compound	space group	case	method	remark	result
Cu₂Al₃	P-3m1	(0001)-oriented surface, 5.0 Å thick layer	SevenNet-l3i5 (machine-learned potential)	-	specific surface energy 1.3 J/m²
Al4PAsSb2	R3m	(11-20) surface, 10.5 Å film	DFT-PBE	-	electron affinity (EA) 4.4 eV
CaF2-type cobalt disilicide	-	(1 1 1)-oriented surface, 18.3 Å thick layer	DFT (LDA)	-	avg. NN distance rNN 2.280 Å; slab thickness between the outermost nuclei 16.59 Å; shortest nearest-neighbor distance 2.258 Å
Ti₂TaPd₃Si₂Ge	Pm	-	DFT-r2SCAN	-	average distance from Ge to its 9 nearest neighbors 2.645 Å; average distance from Si to its 9 nearest neighbors 2.576 Å
ordered MgSn₀.₂₅Ge₀.₂₅Si₀.₅O₃	P1	-	DFT (LDA)	-	hole effective mass (harmonic mean over directions) 4.103 m₀
Hf2TeSe3	-	sheet	DFT-PBE	doubtful: the cell and its end members may not have kept one structure	ΔE_mix vs. isostructural 2D HfSe₂ and 2D HfTe₂ 3.011 meV per atom
GaAl3PAs3	R3m	-	HSE06@PBE	-	calculated largest energy gap near the Fermi level 1.896 eV; calculated E_LUMO − E_HOMO 1.896 eV
Pt2Mo-type VNi₂	-	(0 0 1)-oriented surface, 14.8 Å thick layer	DFT-PBEsol	-	work function φ 4.5 eV